Calculated properties

At the r²SCAN level, N replacing O near the interface of SiO₂ on the polar GaN surfaces (2.6 Å into the amorphous SiO2 from interface 2, the N face, (000-1), of GaN against SiO2, at a site bonded to 2 Si, Fermi level at the VBM of GaN, against N2 molecules and O2 molecules) (remark: one site in one model; includes a wider rearrangement of the stack; not converged with the cell's size; not checked against measurements) shows a formation energy of the +2 charge state of 4.37 eV.

According to TASK on r²SCAN geometries, La-doped InGaZnO₄ (R3m, 6.25% of Zn sites, 7.7×10²⁰ cm⁻³) (host crystal with unmixed Ga and Zn layers at its undoped r2SCAN lattice constants, regularly spaced neutral dopants, without spin-orbit effects) (remark: the same calculation in HSE06 missed its lab check) has an optical effective mass along the c axis (undoped host, rigid bands, same electron concentration) of 0.414 m_0 and a m_opt,⊥c (undoped host, RBA, matched electron concentration) of 0.396 m_0.

According to rev-vdW-DF2, the decomposition of CH₃CCH₃* into CH₃CCH₂* and H* over the Mo/Si-terminated (110) facet of MoSi₂ in its tetragonal phase has a C-H bond length in the transition state (breaking bond) of 1.71 angstrom, a modulus of the imaginary harmonic frequency of the transition structure on a rigid slab of 722 1/cm, a net Bader charge of the adsorbate at the transition state of -1.04 e and a zero-point energy correction to the forward activation energy of -0.12 eV.

According to ωB97M-V//r²SCAN+rVV10, the reaction Al* + 3 F* + 2 CH3CN(g) → Al vacancy + AlF3(CH3CN)2(g) at a top Al atom (originally bonded to 3 F and 3 O) on fluorinated α-Al₂O₃ (0001) surface with an F coverage of 10.2 nm⁻² (on a reconstructed surface, cell area 1.37 nm²) (remark: not checked against measurements; the surface has many rebuilt forms, and lower ones may exist) has an overall ΔE per removed atom of 2.83 eV.

At the rev-vdW-DF2 on r²SCAN+rVV10 geometries level, one NO molecule in As₂Se₃ (amorphous) (lowest-energy site in one cell, centered 2.76 Å from the nearest atom of the pristine glass, shortest contact N–Se 2.90 Å) (remark: not checked against measurements; a learned potential made the glass; the search can miss sites where the gas takes an electron or reacts) shows a binding energy of the dissolved species in the host (free gas as zero, negative if bound) of -0.42 eV.

According to r²SCAN+rVV10, the added Zr atom (originally bonded to 6 F) carrying 4 OCH3 (the surface has 4 F fewer) on β-phase ZrF₄(100) with a single added ZrF₄ unit (cell area 1.54 nm²) has a net Bader charge on the Zr atom of 2.65 e, a summed ligand Bader charge of -2.29 e, a distance the Zr atom is displaced outwards of 0.05 angstrom, a shortest bond distance from the Zr atom to the surface of 2.20 angstrom and a number of surface bonds retained by the Zr atom of 2.

At the LAK ΔSCF on r²SCAN geometries level, an O atom (neighbours Zn at 1.92 Å (which has 4 O), Zn at 1.95 Å (4 O), Zn at 1.96 Å (4 O), In at 2.13 Å (5 O)) in amorphous In-Ga-Zn oxide (In:Ga:Zn = 2:1:2) (defect-free, quenched sample 5) (remark: not checked against measurements; a learned potential made the glass) shows a ΔEB(O 1s) with respect to the pristine-film O average of -0.36 eV.

At the r²SCAN level, the Mg-vacancy pair (Mg_In–V_P) in zincblende InP (q = +2) shows a mean Bader charge per atom for 3 P atoms lying 3.0 Å from the defect center of -1.12 e, a mean Bader charge per atom for 3 In atoms lying 3.9 Å from the defect center of 0.76 e, a mean Bader charge per atom for 3 In atoms lying 4.3 Å from the defect center of 0.83 e, a mean Bader charge per atom for 2 P atoms lying 4.5 Å from the defect center of -0.81 e, a mean Bader charge per atom for 3 In atoms lying 5.0 Å from the defect center of 0.82 e and a mean Bader charge per atom for 3 P atoms lying 5.5 Å from the defect center of -0.81 e.

At the RPBE//r²SCAN+rVV10 level, the reaction 1/2 F2(g) → F(surface) on F-covered Nb(110) at a coverage of 9.8 F atoms/nm², starting from the clean surface (cell area 0.92 nm²) (remark: r2SCAN+rVV10 missed its lab check) shows a ΔEr averaged over coverage from 0 to this value of -4.37 eV and a coverage-averaged reaction energy, 6.5 nm⁻² → this coverage of -4.30 eV.

According to PBE0-D3(BJ)/SMD//B3LYP-D4, the wet-etch reaction in which aqueous F⁻ breaks the Si-Si bond of silicon modeled as a Si(SiH₃)F₂-SiH₃ cluster (no extra explicit waters, [etchant] = 1 mol/L, by an associative mechanism) (remark: this method missed its lab check; rough, as its top isn't a saddle; with so few waters the barrier may be far off) has a Gibbs energy of activation at 25 °C taken as the largest increase from the reactants or any preceding minimum of 74.0 kJ/mol and a log10 k (Eyring, per bond, k in s⁻¹, 25 °C, 1 M etchant) of -0.2.

According to HSE, the Sn-vacancy pair (Sn_In–V_In) in CuAu-type InGaAs₂ (chemically ordered alloy, most stable configuration at every charge state) (remark: the spin is unsure; not checked against measurements) has a defect relaxation volume for q = 0 of -21.5 Å3, a dE_f/dε for biaxial strain in the (001) plane, tension positive, q = 0 of 153 meV/%, a formation energy change per unit tensile strain under uniaxial stress along [100] (tetragonal axes), lowest value over orientations, q = 0 of 51 meV/% and a max. dE_f/dε over orientations (uniaxial stress ∥ [100], tetragonal cell, tensile ε > 0, q = 0) of 100 meV/%.

At the r²SCAN+rVV10 level, the reaction O-H* + Ta(NMe2)5 → O-Ta(NMe2)4* + HNMe2 (first ligand exchange) on hydroxylated (111) surface of bixbyite-type In₂O₃, bearing 3.4 bridging OH groups per square nanometre (surface supercell of 1.78 nm²) (remark: not checked against measurements) shows an adsorption energy of the reactant before it reacts (negative values mean binding) of -1.42 eV, an energy of the separated products relative to the separated reactants of -1.46 eV and an E_rxn at the most stable site found (separated products vs. separated reactants) of -1.97 eV.

According to r²SCAN on r²SCAN+rVV10 geometries, a surface In atom (bonded to 3 As, and to C of the adsorbate; 0.1 Å below the adsorbate-free surface's top heavy atom) beside the adsorbed product of the step InMe3 → InMe2* + Me* on clean InAs(110) (adsorbed at an areal density of 0.64/nm²) (remark: the product may have lower forms) has a Q_Bader of In (ground state) of 0.93 e and a Bader charge on In in the core-hole state, including the charge of the hole of 1.06 e.

According to PBE0-D3(BJ)//ωB97X-D3(BJ), gaseous Cr(acac)3 (name: tris(acetylacetonato)chromium) (remark: not checked against measurements; a ground state's spin is unsure; this method's vertical and adiabatic electronic energies are in an impossible order, so at least one is poor) has an EA_adiab of 0.29 eV.

At the r²SCAN molecular dynamics level, one impact of a neutral 25 eV Ar atom on single layer of WS₂ (0° incidence, targeted 0.1 Å from the highest W, straight-line path 1.77 Å from one top-layer S atom and 1.80 Å from another, 0 K slab, z positive into the surface from the host's highest atom) (remark: one trajectory, not a mean) shows a distance of the incident particle from the nearest target atom 48.3 fs into the simulation of 2.12 angstrom, a distance of the incident particle from the nearest target atom 63.7 fs into the simulation of 2.90 angstrom, a distance of the incident particle from the nearest target atom 76.7 fs into the simulation of 2.97 angstrom, a distance of the incident particle from the nearest target atom 88.8 fs into the simulation of 3.06 angstrom, a distance of the incident particle from the nearest target atom 100.4 fs into the simulation of 3.31 angstrom and a distance of the incident particle from the nearest target atom 111.8 fs into the simulation of 3.80 angstrom.

According to HSE06 on r²SCAN geometries, a Zn atom (bonded to 4 O; 3.76 Å from the defect) at an O vacancy holding one H (charge +1; as H on metal; the missing O was bonded to 4 Zn; nearest metals Zn at 1.6 Å, Zn at 2.0 Å, Zn at 2.1 Å, Zn at 2.9 Å and Zn at 3.5 Å) in a-Ga-Zn-O (cation ratio Ga:Zn = 1:5) (remark: such values missed their lab check; a learned potential made the glass; the sign means little, as η is near 1) has an electric quadrupole interaction constant C_Q(⁶⁷Zn) of -24.1 MHz.